Calculated properties

* HgBi2 [P-3m1]: DFT (PBEsol) magnetization M 0.0 μB per atom
* CaGe4O9 [P321, No. 150]: hybrid DFT (HSE06) magnetization M 0.0 μB per atom
* WNbTa3 [C2/m, No. 12]: DFT (r2SCAN) magnetization M 0.0 μB per atom
* Ag2S (silver(I) sulfide) [P212121, No. 19]: DFT (r2SCAN) magnetization M 0.0 μB per atom
* Cu2AgSbS4 [Pmn21, No. 31]: DFT (r2SCAN) magnetization M 0.0 μB per atom
* ZrSrN2 [P4/nmm, No. 129]: r2SCAN+rVV10 magnetization M 0.0 μB per atom
* ZrS3 [P21/m]: r2SCAN+rVV10 magnetization M 0.0 μB per atom
* NbMnPd6 [P4/mmm]: DFT (r2SCAN) (remark: the magnetic order is undecided) magnetization M 0.6 μB per atom